HSE06 hybrid DFT predicts that β-Zn2V2O7 [C2/m] has a minimum first-shell distance around Zn of 2.000 Å and a maximum first-shell bond length around zinc of 2.507 Å.
BLYP predicts that Na2Fe2OSe2 [#139] (spins parallel) has a magnetization M of 1.14 μ_B/atom.
DFT-LDA gives Mg2Cd5STe6 [Cm] a computed lowest direct band-gap energy E_dir of 0.723 eV.
B3LYP gives AgGaS2 [#156] a computed lowest direct band-gap energy E_dir of 2.155 eV. Experiment gives AgGaS2 (I-42d) a band gap of 2.75 eV (298 K).